formula & symmetry & theory & result \\
\hline
monoclinic Li2ZrSe3 & C2/m, No. 12 & r2SCAN shifted to the HSE06 gap & calculated energy difference ΔE (absorption onset minus band gap) 0.61 eV; direct-transition absorption onset at α = 10 × 10⁴ cm⁻¹ 2.48 eV; direct absorption coefficient at 589 nm 0.052 per μm; maximum theoretical PV efficiency for a 0.5-micrometer-thick absorber (direct absorption only) 11.6 % \\
C14H28MnN6O4S2 & P-1 & HSE06 & calculated Eg^dir 4.85 eV \\
monoclinic SrZr(PO4)2 & C2/m, No. 12 & r²SCAN & EFG Vzz (Sr) -6.18 ×10²¹ V/m²; strontium electric field gradient (EFG) asymmetry parameter 0.72; absolute value of the nuclear quadrupole coupling constant of strontium 45.6 MHz; max. NQR freq. (Sr) 7.26 MHz; EFG Vzz (Zr) -8.76 ×10²¹ V/m²; zirconium electric field gradient (EFG) asymmetry parameter 0.37 \\
monoclinic Sc8IrSn2 & C2/m, No. 12 & r²SCAN & atomic volume 22.9 Å^3/atom \\
monoclinic Sr2RuN2 & C2/m, No. 12 & r²SCAN & NN Ru–N separation 1.93 angstrom; NN Sr–N separation 2.52 angstrom \\
trigonal CsRbNaP & P-3m1, No. 164 & HSE06 & calculated Eg^dir 1.05 eV; calculated Eg^SOC 1.04 eV \\
triclinic C2H12N2O16S3U2 & P1, No. 1 & r2SCAN+SOC & SOC-induced valence-band spin splitting 18 meV; k-linear spin-splitting coefficient of the valence band 0.11 eV Å; conduction-band spin splitting 2 meV \\
monoclinic Sr2Au2Bi3 & C2/m, No. 12 & r2SCAN+rVV10 & density of electronic states at εF 0.27 per eV per atom \\